Computed values

breakup of free Cr(CO)₄(NH₃)⁺ into the NH₃⁺ fragment ion and its neutral partner Cr(CO)₄ by ωB97M-V//ωB97X-D3(BJ) (remark: not checked against measurements; far from the other functionals; the double hybrid and the other functionals disagree; a ground state's spin is unsure) → dissociation energy at 0 K 4.99 eV
the gas-phase dissociation RuH(hfac)(CO)2⁻ → Ru(hfac)(CO)2⁻ + H, hfac: hexafluoroacetylacetonato by ωB97M-V//ωB97X-D3(BJ) (remark: not checked against measurements) → dissociation energy at 0 K 2.21 eV
gas-phase dissociation V(tBu)Cl3⁻ (rearranged) → V(tBu)Cl2⁻ (rearranged) + Cl by ωB97M-V//ωB97X-D3(BJ) (remark: not checked against measurements) → dissociation energy at 0 K 4.59 eV
gas-phase dissociation WCl5(thf)⁺ → WCl4(thf)⁺ + Cl, thf: tetrahydrofuran by ωB97M-V//ωB97X-D3(BJ) (remark: not checked against measurements; far from the other functionals) → dissociation energy at 0 K 1.94 eV
gas-phase dissociation InMe2(iPr-amd)⁻ (rearranged) → InMe(iPr-amd) + CH3⁻, iPr-amd: N,N'-diisopropylacetamidinato by ωB97M-V//ωB97X-D3(BJ) (remark: not checked against measurements; the ion is at best metastable) → dissociation energy at 0 K 2.63 eV
gas-phase dissociation TeH(NHtBu)⁻ (in loosely held pieces) → TeH⁻ + NHtBu by ωB97M-V//ωB97X-D3(BJ) (remark: not checked against measurements) → dissociation energy at 0 K 0.45 eV
gas-phase dissociation BMe2(NC4H8)⁺ → BMe2⁺ + NC4H8, ligand: pyrrolidino by ωB97M-V//ωB97X-D3(BJ) (remark: not checked against measurements) → dissociation energy at 0 K 3.06 eV
gas-phase dissociation MgCp2(OH2)⁺ → MgCp(OH2) + Cp⁺ by ωB97M-V//ωB97X-D3(BJ) (remark: not checked against measurements) → dissociation energy at 0 K 4.55 eV
gas-phase dissociation Fe(CO)3(thf)⁺ → Fe(CO)3⁺ + THF, thf: tetrahydrofuran by ωB97M-V//ωB97X-D3(BJ) (remark: not checked against measurements; far from the other functionals; a ground state's spin is unsure) → dissociation energy at 0 K 1.82 eV
gas-phase dissociation Mo(vtms)(CO)5⁻ (in loosely held pieces) → Mo(vtms)(CO)4⁻ + CO, vtms: vinyltrimethylsilane by ωB97M-V//ωB97X-D3(BJ) (remark: not checked against measurements) → dissociation energy at 0 K 0.51 eV
gas-phase dissociation Y(OH)(OiPr)2⁻ → Y(OiPr)2 + OH⁻ by ωB97M-V//ωB97X-D3(BJ) (remark: not checked against measurements) → dissociation energy at 0 K 3.95 eV
gas-phase dissociation AsMe2(NHtBu)⁺ → AsMe(NHtBu)⁺ + CH3 by ωB97M-V//ωB97X-D3(BJ) (remark: not checked against measurements) → dissociation energy at 0 K 1.48 eV
the gas-phase dissociation NiF(iPr-amd)⁻ → NiF + iPr-amd⁻, iPr-amd: N,N'-diisopropylacetamidinato by ωB97M-V//ωB97X-D3(BJ) (remark: not checked against measurements) → dissociation energy at 0 K 3.09 eV
gas-phase dissociation Pd(OH)(dmap)⁺ → Pd(dmap) + OH⁺, dmap: 1-dimethylamino-2-propoxo by ωB97M-V//ωB97X-D3(BJ) (remark: not checked against measurements; the ion is at best metastable) → dissociation energy at 0 K 8.19 eV
gas-phase dissociation Hf(NMe2)3(OMe)⁺ → Hf(NMe2)2(OMe) + NMe2⁺ (rearranged) by ωB97M-V//ωB97X-D3(BJ) (remark: not checked against measurements) → dissociation energy at 0 K 2.83 eV